Simulation summary

When scission of surface-bound RuCl2(CO)3 into surface-bound RuCl2(CO)2 and CO on Ru(0001) predosed with Cl to 3.9 atoms/nm² (1.02 nm² surface supercell) is calculated with r²SCAN+rVV10//rev-vdW-DF2 (remark: the same calculation in rev-vdW-DF2 missed its lab check on clean surfaces' barriers; the layer rearranges into a higher form than its reference, and a lower one may exist; the saddle has no imaginary mode on a rigid slab), the transition-state energy relative to the adsorbed reactant is 0.05 eV. When gaseous ZnCl(acac) (name: (acetylacetonato)chlorozinc) is calculated with binary-encounter-Bethe (BEB) theory on G0W0 levels//ωB97X-D3(BJ) (remark: not checked against measurements), the total electron-impact ionization cross section at 10 eV is 0.0715 Å², the total electron-impact ionization cross section at 12 eV is 0.684 Å², the total electron-impact ionization cross section at 15 eV is 2.51 Å², the total electron-impact ionization cross section at 20 eV is 6.59 Å², the total electron-impact ionization cross section at 30 eV is 12.9 Å² and the total electron-impact ionization cross section at 50 eV is 18.7 Å². When the dissociation of adsorbed Al(CH2CHCH2)(CH3) into adsorbed Al(CH2CHCH2) and CH3 on the Al-terminated Ni2Al3(10-11) surface is calculated with rev-vdW-DF2 (remark: the barrier may be too low, as DFT didn't follow the whole path), the length of the breaking Al-C bond in the transition state is 2.78 Å, the abs(ν_imag) at the TS, rigid slab is 64 1/cm and the ZPVE correction to the forward barrier height is -0.02 eV. When F on N's site next to Fe on Ga's site in wurtzite GaN (space group P63mc) (charge +1, spin 2, about Cs symmetry, nucleus: Ga with 4 N at 1.94 to 1.96 Å, 2.88 Å from the atom with the most spin, mean of 2 alike) is calculated with DD-PBE0 on HSE06 geometries, the nuclear quadrupole coupling constant (NQCC) of gallium-69 is 3.32 MHz and the site spin magnetisation (Voronoi-cell integration) is 0.001 electrons. When NH3_ad on the iridium (111) facet already bearing Cp ligands at a surface density of 1.2 nm⁻² (1.61 nm² surface supercell) is calculated with rev-vdW-DF2 (remark: this method missed its lab check on clean surfaces; the clean surface's cell may differ in width), the adsorption energy difference from the bare surface (positive if weaker) is 0.27 eV. We ran r²SCAN molecular dynamics on the recoil ejection of H from the surface of H-terminated Si0.5Ge0.5(100)-(2×1) (one H per dimer atom) after addition of 4.9 HCl per nm² (single trajectory, H bonded to 1 surface Ge atom and 1.98 Å lower than the highest atom, given 3.443 eV of kinetic energy along the outward normal, 1.22 nm² supercell, T = 0 K) and found that its E_kin,⊥ of the H atom at 2.22 fs is 2.36 eV, its E_kin,⊥ of the H atom at 5.2 fs is 0.98 eV, its E_kin,⊥ of the H atom at 9.7 fs is 0.43 eV, its E_kin,⊥ of the H atom at 15.96 fs is 0.23 eV, its E_kin,⊥ of the H atom at 25.19 fs is 0.17 eV and its E_kin,⊥ of the H atom at 33.93 fs is 0.17 eV. We ran DFT-r2SCAN on an O atom (bonded to 2 In and 1 Ga at 1.86 to 2.20 Å) in a-In–Ga–Zn–O with cation ratio In:Ga:Zn = 3:2:1 (melt-quench model no. 7, without defects) (remark: such values missed their lab check; a learned potential made the glass) and found that its ¹⁷O quadrupolar coupling constant C_Q is -3.40 MHz and its quadrupolar asymmetry parameter η_Q is 0.87. We ran r²SCAN+rVV10 on the band of the Al-O stretch of O bonded to three Al and Hf (mixed with the motion of the slab's own bonds; antisymmetric Al-O stretch of O bonded to two Al and Hf; one mode per cell) at the reacting site before the step HfCl3* → HfCl2* + Cl* (earlier: HfCl4 dissociates at its bond to Cl) on clean alpha-Al2O3 (0001) (1.4 nm² supercell) (remark: not checked against measurements; other bonds also changed, which the equation doesn't show; less sure, as it couples to atoms that were held) and found that its infrared band strength per cell for out-of-plane polarisation is 22 km/mol.